Computed values

FeMn3Lu2 (space group C2/m); PBE; crystal density: 10.10 g/cc; signed distance to the hull of all other phases (positive above): 15 meV atom⁻¹; crystal binding energy relative to isolated atoms: 4.19 eV per atom; electronic density of states at the Fermi level N(E_F): 0.94 per eV per atom
KLi5O3 (space group Pmma); PBE; crystal density: 1.71 g/cc; crystal binding energy relative to isolated atoms: 3.58 eV per atom
Bi2GeO4F2 (space group I4/mmm); PBE; crystal density: 8.72 g/cc; signed distance to the hull of all other phases (positive above): 187 meV atom⁻¹; crystal binding energy relative to isolated atoms: 4.18 eV per atom
Zr3Te4I4 (space group P3m1); r²SCAN+D4; crystal density: 5.45 g/cc; signed distance to the hull of all other phases (positive above): 104 meV atom⁻¹
P2NH3I4 (space group P1); r²SCAN+D4; crystal density: 3.56 g/cc
CoSrF6 (space group R-3m); r²SCAN+U; crystal density: 4.45 g/cc; signed distance to the hull of all other phases (positive above): -102 meV atom⁻¹
CuBF6 (space group C2/m); r2SCAN; crystal density: 3.26 g/cc; signed distance to the hull of all other phases (positive above): 25 meV atom⁻¹; crystal binding energy relative to isolated atoms: 4.22 eV per atom
NiTcO3 (space group P-1); r²SCAN+U; crystal density: 6.58 g/cc; signed distance to the hull of all other phases (positive above): 28 meV atom⁻¹
MnLaNaH7 (space group P-421m); PBEsol; crystal density: 3.79 g/cc
CsMn3O6 (space group C2/m); r²SCAN+U+rVV10; crystal density: 4.29 g/cc
WAgCsO4 (space group I-4); r²SCAN+rVV10; crystal density: 5.48 g/cc; crystal binding energy relative to isolated atoms: 5.26 eV per atom
NaFe2O3F (space group Cm); r2SCAN; crystal density: 4.20 g/cc; signed distance to the hull of all other phases (positive above): 155 meV atom⁻¹; crystal binding energy relative to isolated atoms: 4.72 eV per atom
ScGdSi (space group I4/mmm); r2SCAN; crystal density: 5.49 g/cc; signed distance to the hull of all other phases (positive above): -37 meV atom⁻¹; crystal binding energy relative to isolated atoms: 4.97 eV per atom; electronic density of states at the Fermi level N(E_F): 0.45 per eV per atom
AuKS (space group P-6m2); HSEsol; crystal density: 6.13 g/cc; signed distance to the hull of all other phases (positive above): 133 meV atom⁻¹
PdNbSi (space group Pnma); PBE; crystal density: 8.23 g/cc; signed distance to the hull of all other phases (positive above): -22 meV atom⁻¹; crystal binding energy relative to isolated atoms: 5.78 eV per atom; electronic density of states at the Fermi level N(E_F): 0.59 per eV per atom
PdNiRb2F6 (space group Fm-3m); r²SCAN+U; crystal density: 5.10 g/cc